Simulation summary

Within r2SCAN+rVV10, RhFeBaAs₂ in I-4m2 is found to have a density of electronic states g(E) within roughly 0.4 eV on either side of the Fermi level of 0.514 states/eV per atom. Within BEEF-vdW, Ti substituting for Hf in HfZrCTe in P-3m1 (1 in 8) is found to have a density of electronic states g(E) within roughly 0.4 eV on either side of the Fermi level of 0.284 states/eV per atom.